Ni(Me-amd)2 adsorbed on Ni/Si-terminated NiSi(111) precovered with 5.2 Cl per nm², 1.54 nm² cell, Me-amd: N,N'-dimethylacetamidinate by rev-vdW-DF2 (remark: the layer rearranges into a higher form than its reference, and a lower one may exist; the search may have missed a lower arrangement of the layer) -> shortest bond from adsorbate Ni to surface Si 2.14 Å, shortest bond from adsorbate Ni to surface Ni 2.56 Å, shortest bond from adsorbate N to surface Si 1.84 Å, shortest bond from adsorbate N to surface Ni 2.00 Å, longest Ni-N bond length within the adsorbate 2.19 Å, longest C-N bond length within the adsorbate 1.47 Å